Calculated properties

crystal & case & functional & remark & result \\
\hline
(11$\bar{2}$0) slab in vacuum with 16 cation layers cleaved from bulk wurtzite AlN (space group P6_3mc) & pristine surface & r2SCAN on r2SCAN+rVV10 geometries & not checked against measurements & surface energy (mean of both faces) 2.5 J/m2; energy relative to the bulk wurtzite (P63mc) phase 264.6 meV per cation; magnitude of the difference between its faces' vacuum levels 0.00 eV \\
e + SOBr$_2$ → O + SBr$_2$+ + 2e (dissociative ionization, gas phase) & - & CCSD(T)//ωB97X-D3(BJ) & not checked against measurements & thermochemical threshold energy at 0 K 13.34 eV \\
gas-phase DEA reaction CCl$_2$BrI + e⁻ → CCl$_2$Br⁻ + I & - & B2GP-PLYP-D3(BJ)//ωB97X-D3(BJ) & not checked against measurements & thermochemical threshold energy at 0 K -0.41 eV \\
Ge dangling bond backed by two Si and one Ge near the interface of SiO$_2$ on relaxed Si$_{0.5}$Ge$_{0.5}$(001) & 0.5 Å into the Si0.5Ge0.5 from interface 2, total charge 0, reaction: Ge• + H2 → Ge-H + H & HSE06 & one path at one site in one model; the released atom ends up bonded, not free; the reactants have a lower arrangement; this method missed its lab check & forward barrier 0.32 eV; reaction energy (final less initial state) -0.69 eV \\
gas-phase dissociation InMe(SH) → InMe + SH & - & r2SCAN-D4//ωB97X-D3(BJ) & not checked against measurements & bond dissociation energy at 0 K 1.99 eV \\
SiHBr$_3$/NbSi$_2$(10$\bar{1}$2) (Si-terminated) & - & rev-vdW-DF2 & some starts fell apart, so it may be short-lived & zero-point energy change on adsorption -0.01 eV; net Bader charge on the adsorbate -0.07 e; work function change on adsorption (one adsorbate per 1.53 nm²) -0.11 eV; highest harmonic wavenumber of the adsorbate 1981 cm-1 \\
one Y atom on free-standing monolayer 1H-WS2 with one W vacancy & - & r2SCAN+rVV10 & not checked against measurements; a trap on the path costs more to leave; leaving the opening costs more & barrier to pass through the sheet from where it lands 0.16 eV \\
polar orthorhombic (Pca21) Hf0.5Zr0.5O2 with Ca on 6.25% of the cation sites and compensating vacancies on 3.12% of the O sites & stress-free, one quasi-random Hf15Zr15Ca2O62 cell, uniform polarization reversal with oxygen crossing the cation planes, through Pbcm & PBEsol & not checked against measurements & switching barrier 142.2 meV per formula unit; energy of the reversed state relative to the start, with the dopants left in place 1.1 meV per formula unit; spontaneous polarization (half the charge switched along c) 63.9 μC/cm² \\
amorphous InGaZnO4 of low density (5.53 g/cm³) & In atom (neighbours O at 2.10, 2.12, 2.18, 2.26 and 2.50 Å; nearest metal Ga at 2.99 Å; 1.72 Å from the defect) with the most spin in its sphere at an O vacancy (charge +1; the missing O was bonded to 3 In and 1 Ga; nearest metals In at 1.7 Å, Ga at 2.0 Å, In at 2.5 Å, In at 2.5 Å and Zn at 3.3 Å) & HSE06 on r2SCAN geometries & not checked against measurements; a learned potential made the glass; this method's Ga and In couplings were 30 to 70% too small in two measured radicals; the isotropic part lacks core polarization; this form is never the stable one in HSE06 & isotropic ¹¹⁵In hyperfine coupling 1979 MHz; principal ¹¹⁵In hyperfine value (smallest in size) 1906 MHz; principal ¹¹⁵In hyperfine value (middle in size) 1906 MHz; principal ¹¹⁵In hyperfine value (largest in size) 2125 MHz \\
4H-SiC & arsenic incorporated on the silicon sublattice next to interstitial oxygen (As$_{\mathrm{Si}}$–O$_{\mathrm{i}}$), 4H polytype, charge 0, spin 1/2, on the quasi-cubic site of Si, about C1 symmetry, nucleus: C with 4 Si at 1.86 to 1.88 Å, 1.86 Å from the atom with the most spin & HSE06 & this charge is never the stable one; probably depends on the cell's size; rough, as it's sensitive to the k-mesh & isotropic ¹³C hyperfine coupling a 46.9 MHz; axial ¹³C hyperfine coupling b (A∥ = a + 2b) 0.25 MHz \\
gaseous Ir(allyl)(CO)3 & name: (allyl)tricarbonyliridium & B2GP-PLYP-D3(BJ)//ωB97X-D3(BJ) & not checked against measurements & vertical ionization energy 8.36 eV; adiabatic ionization energy 7.76 eV; adiabatic electron affinity (the anion is rearranged) 0.62 eV; anion vertical detachment energy (the anion is rearranged) 1.43 eV \\
vacancy of N beside a vacancy of N in free-standing monolayer h-BN & - & r2SCAN+rVV10 & - & most stable charge with Fermi level in mid gap 0.00 e \\